Within r2SCAN, MnRh5In4(101) surface (P4/mmm) (6.2 Å film) is found to have an electron work function of 3.88 eV.
Within PBEsol, Pd6CuAs(100) surface (I4/mmm) (8.1 Å film) is found to have an electron work function of 5.03 eV.
Co3CuAl4(110) surface (P4/mmm) (6.0 Å film) was studied in HSE06, where its electron work function equals 4.64 eV.
CrIr3(111) surface (Pm-3m) (4.4 Å film) was studied in r2SCAN (remark: doubtful), where its electron work function equals 4.96 eV.